We ran r2SCAN+U on trigonal Mg₂Ni₂Ta₂O₉ [P3̄c1] (remark: without LO-TO splitting) and found that its highest zone-center phonon is 811 cm-1. We ran r2SCAN+U on orthorhombic YFeO3 [Pnma] (remark: without LO-TO splitting) and found that its highest zone-center phonon is 649 cm-1. We ran r2SCAN on ScTiTaO6 [P42nm] (remark: has imaginary modes; without LO-TO splitting) and found that its highest zone-center phonon is 841 cm-1. We ran r2SCAN on monoclinic Ba₂Zn₂P₂O [C2/m] (remark: without LO-TO splitting) and found that its highest zone-center phonon is 388 cm-1.